Simulation summary

indium gallium sulfide (InGa<sub>3</sub>S<sub>4</sub>) (space group P3m1), neutral Vac<sub>Ga</sub> center (site 2 of 3), 32-atom supercell, referenced to the pure elements / DFT-LDA (remark: doubtful: it includes the strain energy of another functional's geometry) / ΔE<sub>f</sub> 3.49 eV
SnSi<sub>3</sub>Ge<sub>4</sub> (space group R3m), neutral Vac<sub>Sn</sub> center, 32-atom supercell, referenced to the pure elements / DFT (PBEsol) / ΔE<sub>f</sub> 1.62 eV
MgZnO2 (space group P3m1), neutral Mg-on-Zn antisite (site 2 of 2), 32-atom cell, from the pure elements / PET-MAD-S 1.6 (machine-learned potential) / ΔE<sub>f</sub> -2.44 eV
HfSSe (space group P3m1), neutral Vac<sub>Hf</sub> center, 27-atom supercell, referenced to the pure elements / optB86b-vdW (remark: doubtful: it includes the strain energy of another functional's geometry) / ΔE<sub>f</sub> 7.11 eV
bismuth ruthenium oxide (BiRuO<sub>3</sub>) (space group R3c), neutral Vac<sub>Ru</sub> center, 30-atom supercell, referenced to the pure elements / DFT (PBE) (remark: doubtful: it includes the strain energy of another functional's geometry) / ΔE<sub>f</sub> -0.36 eV
CoNiAl<sub>2</sub> intermetallic (space group P2<sub>1</sub>), neutral Al<sub>Ni</sub> center, 32-atom supercell, referenced to the pure elements / PET-OMat-S (machine-learned potential) / ΔE<sub>f</sub> 0.59 eV
GaBPAs (space group P3m1), neutral P-on-B antisite, 36-atom cell, from the pure elements / DFT (PBEsol) / ΔE<sub>f</sub> 0.83 eV
cobalt nickel silicide (CoNiSi<sub>4</sub>) (space group P4/mmm), neutral Si<sub>i</sub> center, 24-atom supercell at -1% equibiaxial strain parallel to (001), pure elements as reservoirs / DFT-LDA (remark: doubtful: it includes the strain energy of another functional's geometry) / ΔE<sub>f</sub> 4.16 eV
ZrHf<sub>2</sub>CN<sub>2</sub> (space group P3m1), neutral Vac<sub>Hf</sub> center (next to 3 C and 3 N), 24-atom supercell, referenced to the pure elements / DFT (PBE) / ΔE<sub>f</sub> 4.53 eV
Al<sub>3</sub>In<sub>2</sub>As<sub>4</sub>Sb (space group R3m), neutral Vac<sub>As</sub> center (site 3 of 4), 30-atom supercell, referenced to the pure elements / MACE-MPA-0+D3(BJ) (machine-learned potential) / ΔE<sub>f</sub> 1.97 eV
PdAuAg<sub>6</sub> intermetallic (space group P4/mmm), neutral Pd<sub>Au</sub> center, 32-atom supercell, referenced to the pure elements / WC (remark: doubtful: it includes the strain energy of another functional's geometry) / ΔE<sub>f</sub> 0.01 eV
rocksalt gadolinium monosulfide, neutral Vac<sub>S</sub> center, Gd-rich limit, 32-atom supercell / PET-OMat-S (machine-learned potential) (remark: not the ground state) / ΔE<sub>f</sub> 0.36 eV